First-principles data

Within rev-vdW-DF2, W(cyclo[CCHCHCHCHCH])(C6H6) adsorbed on W(110) is found to have a shortest tungsten-tungsten bond from adsorbate to surface of 2.48 Å, a closest C(ads)–W(surf) contact of 2.16 Å, a maximum W–C bond distance in the adsorbate of 2.44 Å and a longest intra-adsorbate C-C bond length of 1.52 Å.